DFT results

crystal	space group	system	method	remark	result
methylated amorphous SiO$_2$ as a model for SiOCH, with 2.8 Si–CH$_3$ nm⁻² and 1.4 OH nm⁻²	-	inhibitor layer of acetic acid (bound by AcOH + OH* → C2H3O2* + H2O), 1.45 nm² surface unit cell	ωB97M-V//r²SCAN+rVV10	r2SCAN+rVV10 missed its lab check on layers' densities and losses; another form might fill its gaps; one patch of a glass that a learned potential made; the slab may have a lower form	saturation uptake per unit area, until sites run out or further molecules gain over 0.6 eV less than the first 0.7 molecules per nm²
bare tungsten(110)	-	tetrakis(ethylmethylamido)hafnium adsorbed on a full inhibitor layer of acetylacetone (enol) (bound by Hacac → C5H7O2* + ½ H2; 2.7 per nm²), 1.48 nm² surface unit cell	rev-vdW-DF2//r²SCAN+rVV10	not checked against measurements	energy change on adsorption of the intact molecule (negative if bound) -0.75 eV
non-crystalline Si$_3$N$_4$	-	reaction Si-N + HF → Si-F + H-N of one molecule with one Si-N bond, one site picked for a low TS (d(Si–N) = 1.78 Å, CN(attacked Si) = 4 N, CN(leaving N) = 3 Si, ∠Si–N–Si = 116° and 125° to the bond), product	r²SCAN+rVV10	a learned potential made the glass; the attacked bond doesn't fully break	internuclear distance r between the attacked silicon and the leaving nitrogen 2.08 Å; distance between the attacked Si and the F of the molecule 1.73 Å; distance d(F–H) between the molecule's F and the H being transferred 1.94 Å; r(leaving N···transferred H) 1.03 Å
bare rhodium(111)	-	reaction BuSH → C4H9S* + H* (by C-H scission; BuSH = butanethiol), supercell area 0.99 nm², p$_{gas}$ = 10 Pa	transition-state theory on optB88-vdW//r²SCAN+rVV10	r2SCAN+rVV10 missed its lab check on sticking probabilities; a lower path may exist; assumes that the H is carried off; its electronic state is in doubt; r2SCAN+rVV10's magnetism here may be an artefact; with estimated vibrations	log10(r$_{net}$ / s⁻¹) per site at 150 °C, competing reactions neglected 4.4; log10(r$_{net}$ / s⁻¹) per site at 250 °C, competing reactions neglected 4.4; log10(r$_{net}$ / s⁻¹) per site at 350 °C, competing reactions neglected 4.3; log10(r$_{net}$ / s⁻¹) per site at 450 °C, competing reactions neglected 4.3
atomic H adsorbed on Ru(0001) precovered with 5.9 Cl per nm²	-	1.02 nm² cell	optB88-vdW//rev-vdW-DF2	the same calculation in rev-vdW-DF2 missed its lab check on clean surfaces	ΔE$_{form}$, H$_2$(g) reference -0.36 eV; ΔΔE_ads vs. clean surface (positive = weaker binding) 0.19 eV
gas-phase dissociation PtCp(OH) → PtCp + OH	-	-	ωB97M-V//ωB97X-D3(BJ)	not checked against measurements	bond dissociation energy at 0 K 3.83 eV
decomposition of chemisorbed or physisorbed CH$_3$CH$_2$CHC to surface-bound CH$_3$CHCHC and H on Al/Ni-terminated NiAl(110)	-	-	r²SCAN+rVV10//rev-vdW-DF2	not checked against measurements	reaction energy E$_{rxn}$, non-interacting separate adsorbates 0.22 eV
monoclinic hafnium oxide	-	P dopant on a Hf site ($\mathrm{P_{Hf}}$), μ$_i$ = μ$_i$(pure element) for every species	rev-vdW-DF2 with HSE06 band edges	not checked against measurements	defect formation enthalpy with the Fermi energy at midgap 6.95 eV; equilibrium charge state for a mid-gap Fermi level -1 e
Ge(100)-(2×1):H with one H bonded to each Ge of every dimer	-	band of the antisymmetric C-H stretch of CH2 bonded to C and N (2 modes per cell) at the reacting site after the step Ge-H* + Hf(NEtMe)4 → Ge-Hf(NEtMe)3* + HNEtMe, 1.3 nm² supercell	r²SCAN+rVV10	the product may have lower forms	average length of the bonds undergoing the stretching vibration 1.103 Å; k$_∥$ (Cartesian, interatomic, along the bond) 26.8 eV/Å²
(110) face of bare tantalum	-	ordered monolayer of the phosphonic acid C6H7O3P (R-PO(OH)2 → RPO3H* + ½ H2, R = phenyl), 4.35 molecules/nm², 2 per cell	BEEF-vdW on rev-vdW-DF2 geometries	this kind of calculation missed its lab check; such changes were mostly too negative	work function difference (coated minus uncoated) -2.70 eV
Cu substituting for Si at the Σ5 (310)[001] symmetric tilt grain boundary in diamond-cubic Si	-	substituting on the most compressed Si site, charge 0, one solute atom per 0.94 nm²	r2SCAN meta-GGA	not checked against measurements	energy change on moving the solute from a substitutional site in bulk Si to the segregation site -0.21 eV
reaction Co(tmeda)* → Co* + tmeda* on Co/Si-terminated CoSi(100)	-	tmeda: tetramethylethylenediamine	optB88-vdW//rev-vdW-DF2	this method puts whole depositions too far uphill	reaction energy E$_{rxn}$, non-interacting separate adsorbates 0.31 eV
wurtzite GaN	P63mc	N on Ga's site, charge +1, C3v symmetry, local vibrational mode: the 4th highest of 5, in a phonon gap	r2SCAN meta-GGA	-	fractional contribution of the defect's nitrogen atom to the kinetic energy of the mode 0.34; kinetic energy fraction of the mode localized on a N atom near the defect 0.28; normalised kinetic energy distribution (KED) weight in the mode for a neighbouring N atom 1.51 Å away from the defect's N 0.05; normalised kinetic energy distribution (KED) weight in the mode for a neighbouring N atom 1.48 Å away from the defect's N 0.05; normalised kinetic energy distribution (KED) weight in the mode for a neighbouring N atom 1.49 Å away from the defect's N 0.04; polar angle θ of the displacement relative to c (defect N) 3 deg
TiN(001)–amorphous ZrO$_2$–TiN(001) junction with O added at an areal density of 5.2 nm⁻²	-	model's 22 O atoms bonded to two Zr and one Ti in the amorphous ZrO2 in a stack	PBEsol on r²SCAN geometries	atoms' shifts narrowly missed their lab check; one small model of the interface; the shift's zero is unsure by a few tenths of an eV	avg. initial-state O 1s BE shift vs. the mean BE in a-ZrO$_2$, 3–5.5 Å from the metal 0.26 eV; lowest oxygen 1s core-level binding-energy shift (initial state) from the average over the amorphous ZrO$_2$ region 3 to 5.5 Å from the metal 0.01 eV; highest O 1s binding energy shift in the initial-state approximation, relative to the average binding energy in amorphous ZrO$_2$ at 3–5.5 Å from the metal 0.45 eV
ScNiSn	P-62m	r2SCAN structure	LAK	-	average carrier speed at the Fermi level 5.25 ×10⁵ m/s
the reaction TaNI4* + H* → TaNI3* + HI* on N-terminated ε-TaN(10-11)	-	-	harmonic transition-state theory on optB88-vdW//rev-vdW-DF2	the same calculation in rev-vdW-DF2 missed its lab check on barriers; only an estimate, as no saddle converged	log10 of the forward rate constant in s⁻¹ at 200 °C, per site at unit coverages -12.7; log10 of the forward rate constant in s⁻¹ at 300 °C, per site at unit coverages -8.1; log10 of the forward rate constant in s⁻¹ at 400 °C, per site at unit coverages -4.8; log10(k$_{rev}$/s⁻¹) at 300 °C, per site at unit coverages 3.0